Simulation summary

Compound; Symmetry; Case; Method; Remark; Result
Cs₃Au₂Br; P4/mmm; -; vdW-DF2; -; directionally averaged hole effective mass (harmonic mean) 0.450 m_e
BaPdTe; I4₁md; -; DFT-r2SCAN; -; directionally averaged hole effective mass (harmonic mean) 0.266 m_e
In₂Ga₂Te₅S; Cm; -; r2SCAN+D3(BJ); -; "directionally averaged hole effective mass (harmonic mean) 0.505 m_e; median of the optical transition energies 3.795 eV; E_mix (ref. InGaS₃ and InGaTe₃, both Cmc21) 43.23 meV/atom"
RhGaSe₃; P2₁/m; -; DFT (LDA); doubtful; directionally averaged hole effective mass (harmonic mean) 1.829 m_e
Mg₂Cd₃STe₄; Cm; -; WC; doubtful; directionally averaged hole effective mass (harmonic mean) 0.261 m_e
K₂Zn₂ScInCl₁₂; C2; -; DFT-r2SCAN; doubtful; directionally averaged hole effective mass (harmonic mean) 4.752 m_e
GaAl7As8; Pmm2; -; DFT-PBEsol; -; directionally averaged hole effective mass (harmonic mean) 0.210 m_e
FrPbCO₃F; P6̄m2; -; DFT-r2SCAN; -; directionally averaged hole effective mass (harmonic mean) 0.899 m_e
NbTeI₃; P2/c; 2D form, 1L nanosheet; r2SCAN+D3(BJ); doubtful; directionally averaged hole effective mass (harmonic mean) 1.524 m_e
ScAgSnS4; Imma; -; DFT-HSE06; -; directionally averaged hole effective mass (harmonic mean) 0.591 m_e
HgSe; Pnma; 2D form, 2-layer; rVV10; -; directionally averaged hole effective mass (harmonic mean) 0.163 m_e
CsRbLa₂O₄; P6̄m2; -; DFT-PBEsol; -; "directionally averaged hole effective mass (harmonic mean) 1.546 m_e; Hill-averaged shear modulus GH 31.50 GPa; polycrystalline Young's modulus (Hill) 82.34 GPa; C11 153.8 GPa; C12 59.00 GPa"
Mg₂CdHgSeTe₃; Pm; -; BLYP+D3; -; "directionally averaged hole effective mass (harmonic mean) 0.344 m_e; E_mix (ref. Mg₂Cd₂SeTe₃ and Mg₂Hg₂SeTe₃, both Pm) 0.822 meV/atom"
PbSn₄S₅; I4; -; r2SCAN+SOC; doubtful: the gap is so narrow that the bands may be inverted; directionally averaged hole effective mass (harmonic mean) 0.116 m_e
CaAlSiN₃; P2₁; -; DFT (LDA); -; directionally averaged hole effective mass (harmonic mean) 1.618 m_e
BaSrTiSnO6; F-43m; -; mBJ; doubtful; directionally averaged hole effective mass (harmonic mean) 1.319 m_e
NaLi₇O₈; Imm2; -; DFT (LDA); -; directionally averaged hole effective mass (harmonic mean) 3.124 m_e
Zn₂Cd₄S₅Se; P1; -; r2SCAN+D3(BJ)-ATM; -; "directionally averaged hole effective mass (harmonic mean) 0.354 m_e; E_mix (ref. Zn₆S₅Se and Cd₆S₅Se, both C222) 7.067 meV/atom"
BaPbO₂; Pmc2₁; -; HSE06+D3; doubtful; directionally averaged hole effective mass (harmonic mean) 0.477 m_e
Hf2CN4; P-3m1; -; LAK; -; directionally averaged hole effective mass (harmonic mean) 1.285 m_e
ZnGe₂O₅; C2/c; -; DFT-PBEsol; doubtful; directionally averaged hole effective mass (harmonic mean) 2.376 m_e
CrCl₃; -; 2D form; DFT-PBEsol; -; "directionally averaged hole effective mass (harmonic mean) 3.001 m_e; average in-plane Young's modulus of the sheet 35.75 N/m; highest spin magnetic moment among all atomic sites 2.697 Bohr magnetons"
InGa₅Se₅S; Cm; -; r2SCAN+D3(BJ); -; directionally averaged hole effective mass (harmonic mean) 0.316 m_e
BaPb₃Mg₂F₁₂; Amm2; -; DFT-r2SCAN; -; directionally averaged hole effective mass (harmonic mean) 1.841 m_e
Y₂SSeH₂; P3̄m1; -; DFT-r2SCAN; -; directionally averaged hole effective mass (harmonic mean) 0.261 m_e
Ge₂O₃; R3̄; 2D form, 2-layer; DFT (LDA); -; directionally averaged hole effective mass (harmonic mean) 1.488 m_e
K₄Ag₂SbBi; Amm2; -; DFT (LDA); doubtful; directionally averaged hole effective mass (harmonic mean) 1.674 m_e
ScGeTaO6; P42nm; -; GAM; -; directionally averaged hole effective mass (harmonic mean) 2.061 m_e
ScOCl; Pmmn; 2D form, 3-layer; rVV10; doubtful: two programs disagree under rVV10; directionally averaged hole effective mass (harmonic mean) 0.716 m_e
RbVN₂; I4̄2d; -; vdW-DF-cx; -; directionally averaged hole effective mass (harmonic mean) 0.424 m_e
Sc₂S₂Se; Immm; -; DFT-PBEsol; -; "directionally averaged hole effective mass (harmonic mean) 0.309 m_e; Hill-averaged shear modulus GH 36.38 GPa; polycrystalline Young's modulus (Hill) 90.44 GPa; isotropic Poisson ratio (VRH) 0.243; vL (polycrystal) 5.517 km s⁻¹"
BaSr₃Ca₄Bi₄S₂; Amm2; -; DFT-r2SCAN; -; "directionally averaged hole effective mass (harmonic mean) 0.334 m_e; E_mix (ref. Sr₂Ca₂Bi₂S and Ba₂Ca₂Bi₂S, both I4/mmm) 2.419 meV/atom"